Re2Nb [#164] by GGA-PBEsol -> lowest zone-center optical phonon frequency (negative if imaginary) 29.36 cm⁻¹
AgNaO2 [#12], +1.5% shear, axes [010] and [100] by PET-OMat-S (machine-learned potential) -> lowest zone-center optical phonon frequency (negative if imaginary) 117.3 cm⁻¹
MoTiN2 [#164] by PET-MAD-S 1.6 (machine-learned potential) -> lowest zone-center optical phonon frequency (negative if imaginary) 201.6 cm⁻¹
ordered ZnSe0.75Te0.25 [#8] by PET-MAD-S 1.6 (machine-learned potential) -> lowest zone-center optical phonon frequency (negative if imaginary) 51.42 cm⁻¹
cubic spinel germanium nitride, biaxially strained by -1.5% in the (001) plane by GGA-PBEsol -> lowest zone-center optical phonon frequency (negative if imaginary) 145.8 cm⁻¹
zinc oxide, under an applied pressure of 5 GPa by GGA-PBE -> lowest zone-center optical phonon frequency (negative if imaginary) 91.24 cm⁻¹
ordered Ge0.2Si0.8C [#160] by PET-MAD-S 1.6 (machine-learned potential) -> lowest zone-center optical phonon frequency (negative if imaginary) 133.7 cm⁻¹
ordered InP0.2As0.8 [#8] by GFN1-xTB (tight binding) -> lowest zone-center optical phonon frequency (negative if imaginary) 21.93 cm⁻¹
AlYLa2O6 [#156] by SevenNet-l3i5 (machine-learned potential) -> lowest zone-center optical phonon frequency (negative if imaginary) -204.6 cm⁻¹
Mo2TiWS8 [#187] by GFN1-xTB (tight binding) (remark: doubtful: it relaxed to a cell whose proportions differ from the given one's by over 8%) -> lowest zone-center optical phonon frequency (negative if imaginary) 12.79 cm⁻¹
wurtzite CdSe [P63mc], +1% uniaxial strain along [0001], other dimensions held by GGA-PBE -> lowest zone-center optical phonon frequency (negative if imaginary) 35.63 cm⁻¹
GaPNSb [#156] by SevenNet-0 (machine-learned potential) (remark: doubtful: it relaxed to a cell whose proportions differ from the given one's by over 8%) -> lowest zone-center optical phonon frequency (negative if imaginary) 32.67 cm⁻¹
SnHfSSe3, sheet by PET-OMat-S+D3(BJ) (machine-learned potential) -> lowest zone-center optical phonon frequency (negative if imaginary) 38.91 cm⁻¹
NbSiC2 [P63mc] by r2SCAN meta-GGA -> lowest zone-center optical phonon frequency (negative if imaginary) 76.22 cm⁻¹
Ga3AsP2O12 [#5], biaxially strained by +1.6% in the (100) plane, cell otherwise fixed by r2SCAN meta-GGA -> lowest zone-center optical phonon frequency (negative if imaginary) 47.28 cm⁻¹, mean clamped-ion dielectric constant 2.662, static refractive index n(0) averaged over directions 1.632
Al2YScN4 [#111] by GGA-PBEsol -> lowest zone-center optical phonon frequency (negative if imaginary) 168.8 cm⁻¹, mean clamped-ion dielectric constant 6.239, static refractive index n(0) averaged over directions 2.498
GaSc2N3 [#164], biaxially strained by -1.5% in the (0001) plane by GGA-PBE -> lowest zone-center optical phonon frequency (negative if imaginary) 114.4 cm⁻¹
Al2BiLaO6 [#155] by GGA-PBEsol -> lowest zone-center optical phonon frequency (negative if imaginary) -81.37 cm⁻¹, mean clamped-ion dielectric constant 5.911, static refractive index n(0) averaged over directions 2.431, optical birefringence (extraordinary minus ordinary) 0.031
Pb3Ge3STe5 [#47] by SevenNet-0 (machine-learned potential) -> lowest zone-center optical phonon frequency (negative if imaginary) -149.5 cm⁻¹
CdZnO2 [P-4m2], +1.5% uniaxial strain along [100] by GGA-PBEsol -> lowest zone-center optical phonon frequency (negative if imaginary) 94.90 cm⁻¹
cubic perovskite strontium titanate, -4.5% uniaxial deformation along [111], cell otherwise fixed by DFT-LDA -> lowest zone-center optical phonon frequency (negative if imaginary) 105.2 cm⁻¹, mean clamped-ion dielectric constant 6.341 [experimental value: unstrained SrTiO3 (perovskite, Pm-3m): electronic permittivity 5.2]
ordered MoTe1.5S0.5, freestanding sheet, biaxial in-plane strain ε = +4.8% by r2SCAN meta-GGA -> lowest zone-center optical phonon frequency (negative if imaginary) 80.21 cm⁻¹
GeSiC2 [P3m1] by GFN1-xTB (tight binding) -> lowest zone-center optical phonon frequency (negative if imaginary) 181.2 cm⁻¹
titanium aluminide [#65] by rev-vdW-DF2 -> lowest zone-center optical phonon frequency (negative if imaginary) 255.4 cm⁻¹
Ca2SO [P4/mmm] by GGA-PBEsol -> lowest zone-center optical phonon frequency (negative if imaginary) -157.7 cm⁻¹
anatase titanium dioxide, +1.5% shear, axes [100] and [001] by GGA-PBEsol -> lowest zone-center optical phonon frequency (negative if imaginary) 140.3 cm⁻¹, mean clamped-ion dielectric constant 6.716, static refractive index n(0) averaged over directions 2.591 [experimental value: unstrained TiO2 (anatase, I41/amd): electronic permittivity 6.25 (single crystal, from square of refractive index), refractive index 2.6 (at 589 nm, single value)]
CuAu-ordered GaInSb2 [P-4m2] by SevenNet-0+D3(BJ) (machine-learned potential) -> lowest zone-center optical phonon frequency (negative if imaginary) 50.84 cm⁻¹
ordered W0.5Mo0.5 [#65], biaxially strained by +2.4% in the (100) plane by EAM (force field) -> lowest zone-center optical phonon frequency (negative if imaginary) 141.9 cm⁻¹
PbSnO2 [P4mm], +2% uniaxial strain along [001] by SevenNet-l3i5+D3(BJ) (machine-learned potential) -> lowest zone-center optical phonon frequency (negative if imaginary) 94.04 cm⁻¹
GaBaBO3H2 [#176] by SevenNet-l3i5+D3(BJ) (machine-learned potential) -> lowest zone-center optical phonon frequency (negative if imaginary) 60.71 cm⁻¹
TaSi2C2Sn [#44] by MACE-MPA-0 (machine-learned potential) -> lowest zone-center optical phonon frequency (negative if imaginary) 53.42 cm⁻¹
Li2NaH3 [#164] by GGA-PBEsol -> lowest zone-center optical phonon frequency (negative if imaginary) 160.9 cm⁻¹, mean clamped-ion dielectric constant 3.918